Simulation summary

Calculations on La₂Si₃O₉ [P6₃/m, hexagonal] (start: r²SCAN) with GW (G0W0@r²SCAN) yield a calculated Eg of 7.78 eV.

Calculations on intermetallic SrCu₂Ga(0001) [R-3m, rhombohedral] with r²SCAN yield a WF of 2.47 eV.

Calculations on bismuth indium selenide (BiInSe₃) [R3m, rhombohedral] with rev-vdW-DF2 yield a total magnetic moment per atom of 0.00 μB/atom.

Calculations on the (01-15) surface of BiInO2 [R-3m] with r²SCAN+rVV10 yield a WF of 3.86 eV.

With an optimally tuned hybrid (PBE-based, with a spin-orbit correction), we obtain for AgGa₂PSe₂ [I-4m2, tetragonal] a calculated energy difference ΔEg between the smallest direct and fundamental band gaps using the optimally tuned (OT) hybrid of 0.00 eV.

With r²SCAN, we obtain for intermetallic ScPdZn(010) [Cmcm, orthorhombic] a surface energy σ of 1.46 J m⁻².

Calculations on Hf₃₆Al₁₈N₁₈S [Amm2, orthorhombic] (without spin polarization) with r²SCAN yield an E_f of -1.15 eV per atom.

Calculations on nickel tantalum oxide (Ni₄Ta₂O₉) [P-3c1, trigonal] with r²SCAN yield a volume per atom of 10.5 A^3/atom.

With r²SCAN, we obtain for the (11-21) facet of tantalum cobalt silicide (Ta₂Co₃Si) [P6₃/mmc, hexagonal] a surface energy σ of 2.88 J m⁻².

With HSEsol, we obtain for cadmium thiogermanate [Cc, monoclinic] a calculated minimum direct band gap of 2.37 eV, a calculated band gap with SOC of 2.36 eV, a volumetric mass density of 4.68 g/cm3 and an energy above the convex hull of competing phases of 6 meV atom⁻¹. In experiments on it, the band gap is 2.49 eV (single crystal, direct, photocurrent quantum yield spectra) and the density is 4.57 g/cm³ (monoclinic).

With r²SCAN+rVV10, we obtain for CsMoO2F3 [Imma] an E_f of -2.73 eV per atom.

With r²SCAN, we obtain for scheelite-type scandium orthovanadate a volumetric mass density of 4.25 g/cm3, an energy above the convex hull of competing phases of 24 meV atom⁻¹ and a cohesive energy (E_coh) of 6.46 eV per atom. In experiments on ScVO4 (I41/amd), the density is 3600 kg/m³.

Calculations on Cu₂HgGeTe₃S(001) [Cm, monoclinic] with r²SCAN+rVV10 yield a surface energy σ of 0.46 J m⁻².

With PBEsol, we obtain for hexagonal Ni₃Sn an incompressibility of 191 GPa.

Calculations on the (201) surface of Ba3PdAs2 [Pnma] with r²SCAN+rVV10 (remark: may be polar) yield a surface energy σ of 0.70 J m⁻².

Calculations on intermetallic Y₂Cu₂Sn [Cmmm, orthorhombic] with r²SCAN, from the Fermi surface yield a mean intraband plasma frequency of 4.17 eV.